{"compound": "monoclinic Ga₂O₃", "system": "magnesium–vacancy complex (Mg_Ga–Va_Ga), at Ga sites with 4 O neighbors (average 1.84 Å) and 4 O neighbors (average 1.84 Å), spin moment 2 μB in the +2 charge state and 1 μB in the +1 charge state", "method": "DD-r2SCAN", "remark": "the same atoms are lower as another defect; the host also self-traps holes; such barriers missed their lab check, and real ones can be far lower", "classical capture barrier from the configuration-coordinate curves (hole capture at charge +1) [eV]": 0.00, "Marcus capture barrier (hole capture at charge +1) [eV]": 0.00}